Computed values

crystal  case  theory  remark  trap energy ET − EV for the +2/0 transition, referenced to the Si valence band [eV]
ordinary bond between two Si atoms near the SiO2/Si(001) boundary in model 3  Δz = 1.5 Å into Si from interface 1, bonded to 1 O, 3 Si  r²SCAN  one site in one model; one charge is only metastable; the same calculation in HSE06 missed its lab check  -0.91